Computed values

Compound & Symmetry & Case & Functional & Result \\
\hline
CsRbY$_{2}$Se$_{4}$ & #187 & - & DD-PBE0 & calculated widest band gap in the vicinity of the Fermi level 3.187 eV; calculated HOMO-LUMO energy gap ΔE$_{HL}$ 3.187 eV \\
Hf$_{2}$ZrSeTe$_{5}$ & #156 & Y substitutional on Hf (Y$_{Hf}$) (next to 3 Se and 3 Te), 12.5% Y-doped & rVV10 & DOS within ~0.4 eV of E$_{F}$ 0.253 states/eV per atom \\